First-principles data

titanium zirconium carbide Ti₂ZrC in #12
functional: DFT-r2SCAN
remark: without LO-TO splitting
highest phonon wavenumber at q = 0 (without LO–TO splitting): 636 cm-1

Al3PAs2 in I-4m2
functional: DFT-PBEsol
remark: without LO-TO splitting
highest phonon wavenumber at q = 0 (without LO–TO splitting): 424 cm-1

CdCu₂GeSSe₃ in #8, at 1 GPa
functional: PET-MAD-S 1.6 (machine-learned potential)
remark: without LO-TO splitting
highest phonon wavenumber at q = 0 (without LO–TO splitting): 327 cm-1

SrAlPt₂Sn intermetallic in #119
functional: PET-MAD-S 1.6 (machine-learned potential)
remark: without LO-TO splitting
highest phonon wavenumber at q = 0 (without LO–TO splitting): 251 cm-1

Ga₄NP₂Bi in #160
functional: SevenNet-l3i5 (machine-learned potential)
remark: doubtful: it relaxed to a cell whose proportions differ from the given one's by over 8%; without LO-TO splitting
highest phonon wavenumber at q = 0 (without LO–TO splitting): 424 cm-1

CrB-type YGe in #63, +3.6% shear strain between [010] and [100]
functional: DFT-PBEsol
remark: without LO-TO splitting
highest phonon wavenumber at q = 0 (without LO–TO splitting): 213 cm-1

HfTaZrSi6 in P2
functional: DFT-PBEsol
remark: without LO-TO splitting
highest phonon wavenumber at q = 0 (without LO–TO splitting): 388 cm-1

AgGa2Ge in P4/mmm
functional: DFT-r2SCAN
remark: doubtful: it relaxed to a cell whose proportions differ from the given one's by over 8%; without LO-TO splitting
highest phonon wavenumber at q = 0 (without LO–TO splitting): 139 cm-1

GeTe2 in P-3m1, on the lattice of PtTe2
functional: SevenNet-l3i5 (machine-learned potential)
remark: without LO-TO splitting
highest phonon wavenumber at q = 0 (without LO–TO splitting): 162 cm-1

Sc₅C₃N in #186, +3% shear strain between [0001] and [1-100]
functional: DFT-r2SCAN
remark: without LO-TO splitting
highest phonon wavenumber at q = 0 (without LO–TO splitting): 700 cm-1

InGa2Bi3 in I-4m2
functional: DFT-PBEsol
remark: without LO-TO splitting
highest phonon wavenumber at q = 0 (without LO–TO splitting): 182 cm-1

Ga₃In₂As₂Sb₃ in #160, +1% biaxial strain in the (10-10) plane
functional: PET-OMAD-S (machine-learned potential)
remark: without LO-TO splitting
highest phonon wavenumber at q = 0 (without LO–TO splitting): 236 cm-1